| formula | system | theory | remark | result |
|---|---|---|---|---|
| uncovered, distorted (100) face of TaN in its cubic phase | C atom (bonded to H, N and 2 C; one of 2 alike) of intact adsorbed SiH3(NiPr2), adsorbate coverage of 0.65 per nm² | PBEsol ΔSCF on r2SCAN+rVV10 geometries | its lab check passed, but had no case like this; the thin slab distorts; the surface is metastable, as it has a lower form; the slab is probably too thin, so it may be 0.4 eV off; at best metastable, as a reacted form is lower; the hole is probably overscreened in this small cell | EB(C 1s) (EF = 0, calibrated to one experimental line) 286.51 eV |
| amorphous InGaZnO4 with 6.9 OH groups/nm² | C atom (bonded to 3 H and C; one of 4 alike) of intact adsorbed SiH2(NEt2)2, adsorbate coverage of 0.43 per nm² | HSE06 ΔSCF on r2SCAN+rVV10 geometries | its lab check passed, but had no case like this; one small patch, and a learned potential made the glass; the surface is metastable, as it has a lower form; at best metastable, as a reacted form is lower; a bond of the surface opens | C 1s binding energy (referenced to the vacuum level of the adsorbate-free surface, calibrated to one measured line) 289.48 eV |
| OH-terminated m-ZrO2(-111) (4.5 bridging OH nm⁻²) | C atom (bonded to 3 H and N; one of 3 alike) of intact adsorbed NMe3, adsorbate coverage of 0.75 per nm² | r2SCAN ΔSCF on r2SCAN+rVV10 geometries | its lab check passed, but had no case like this | C 1s binding energy (referenced to the vacuum level of the adsorbate-free surface, calibrated to one measured line) 290.27 eV |
| pristine anatase TiO2(101) | C atom (bonded to H and 2 C; one of 4 alike) of intact adsorbed benzotriazole, adsorbate coverage of 0.86 per nm² | HSE06 ΔSCF on r2SCAN+rVV10 geometries | its lab check passed, but had no case like this | C 1s binding energy (referenced to the vacuum level of the adsorbate-free surface, calibrated to one measured line) 290.55 eV |